Simulation summary

[HSE06] V_Ge near the interface of SiO₂ on a strain-relaxed Si₀.₂₅Ge₀.₇₅(001) substrate, d_int = 6.1 Å in Si₀.₂₅Ge₀.₇₅ (interface #2), 1NN shell: 3 Ge, 1 Si (remark: one site in one model; a nearby site is lower; a lower state of another sort isn't counted; this method missed its lab check): optical (vertical) defect level for charge -1 → -2, referenced to the valence band edge of Si₀.₂₅Ge₀.₇₅ = 0.72 eV, reorganisation energy released in charge state -2 after vertical charge transition from -1 = 0.11 eV, optical (vertical) defect level for charge -2 → -1, referenced to the valence band edge of Si₀.₂₅Ge₀.₇₅ = 0.41 eV, reorganisation energy released in charge state -1 after vertical charge transition from -2 = 0.20 eV, mass-weighted displacement ΔQ between charge states -1 and -2 = 6.7 amu^½ Å